Simulation summary

Crystal, Symmetry, Theory, Bulk modulus B0 [GPa]
HgZn3Se4, P-4m2, PET-OMat-S (machine-learned potential), 52